1. Al2Cu3Au [I41/amd, No. 141], (001) surface plane, 23.0 Å slab: BEEF-vdW (remark: doubtful) DOS near EF (about ±0.2 eV) 0.253 states/eV per atom
2. Ta4GeSi [P4/mcc], (101) surface, 5.9 Å film: BEEF-vdW WF 4.15 eV
3. Al3GaN2P2 [Cm, No. 8]: PET-OMAD-S (machine-learned potential) mean atomic volume 15.0 Å³ per atom
4. PdPt4Ru [P4/mmm, No. 123], neutral Pd antisite on the Ru site (Pd_Ru), 54-atom supercell, elemental reference states: HSE06 (remark: doubtful: it includes the strain energy of another functional's geometry) formation enthalpy 0.10 eV
5. KGeCl3 [P-1, No. 2], neutral native Ge interstitial (Ge_i), 30-atom supercell, elemental reference states: r2SCAN+D3(BJ)-ATM (remark: doubtful: it includes the strain energy of another functional's geometry) formation enthalpy 1.99 eV
6. BiCsN [C2/m, No. 12], As dopant on a N site (As_N), 1-in-8 replacement: HSE06 DOS near EF (about ±0.4 eV) 0.431 states/eV per atom
7. Al7Ag [P4/mmm, No. 123], neutral Ag antisite on the Al site (Ag_Al) (site 3 of 4), 32-atom host supercell, Al-rich regime: PET-MAD-S 1.6 (machine-learned potential) formation enthalpy 0.09 eV
8. Mo3WTaN5 [P3m1, No. 156], Mn dopant on a W site (Mn_W), 1-in-4 replacement: HSE06 DOS near EF (about ±0.4 eV) 0.360 states/eV per atom, spin polarization near the Fermi level -0.86 %, highest spin magnetic moment among all atomic sites 3.970 μ_B
9. MgCd3S2Te2 [Cm]: PBEsol incompressibility 48 GPa
10. Al4Ga4P7As [Cm, No. 8], Si dopant on a P site (Si_P) (site 6 of 7), 1-in-21 replacement: WC (remark: doubtful: it includes the strain energy of another functional's geometry) substitutional energy 2.37 eV
11. Cu2ZnGeTe4 [I-4], Ir substituting for Cu (site 2 of 2), 1 in 8: MACE-MPA-0 (machine-learned potential) substitutional energy 1.13 eV
12. KCuO2, (100) film, about 9 Å thick, with Na for the outermost K: PBEsol theoretical bandgap energy 0.25 eV
13. Zn8MoTa3 [P3m1, No. 156], neutral Zn vacancy (V_Zn) (site 4 of 4), supercell size: 36 atoms: r2SCAN+SOC DOS near EF (about ±0.4 eV) 0.447 states/eV per atom
14. PbS [P21/m], (010) surface, 8.0 Å film: r2SCAN ionisation energy 5.23 eV [measured: PbS (Fm-3m): ionisation energy = 5 eV (photoemission threshold)]
15. Ti6CN2O3 [P-1, No. 2], neutral N vacancy (V_N), supercell size: 36 atoms: r2SCAN DOS near EF (about ±0.4 eV) 0.474 states/eV per atom
16. Ba3CaRu2O9 [P63/mmc], neutral O vacancy (next to 2 Ru), 30-atom cell: PBEsol (remark: not the ground state) highest spin magnetic moment among all atomic sites 0.909 μ_B